Simulation summary

Task: estimate the PBE0-D3(BJ)//ωB97X-D3(BJ) result for the gas-phase dissociative electron attachment e⁻ + GaMe2(hfac) → GaMe(hfac) + CH3⁻ (hfac: hexafluoroacetylacetonato) (remark: not checked against measurements).
Answer: thermochemical threshold at 0 K 2.93 eV

Task: estimate the r2SCAN-D4//ωB97X-D3(BJ) result for the gas-phase ion-pair formation e⁻ + iPrNH2 → CH3CH(CH2)NH2⁺ (rearranged) + H⁻ + e⁻ (parent molecule: isopropylamine) (remark: not checked against measurements).
Answer: thermochemical threshold at 0 K 8.25 eV

Q: What does CCSD(T)//ωB97X-D3(BJ) give for the gas-phase dissociative electron attachment e⁻ + RhClBr → RhCl + Br⁻ (remark: not checked against measurements)?
A: The thermochemical threshold at 0 K is -0.62 eV.

Q: What does B2GP-PLYP-D3(BJ)//ωB97X-D3(BJ) give for the gas-phase dissociative electron attachment e⁻ + ZrMe(OMe) → ZrMe⁻ + OCH3 (remark: not checked against measurements; a ground state's spin is unsure; spin-contaminated)?
A: The thermochemical threshold at 0 K is 4.49 eV.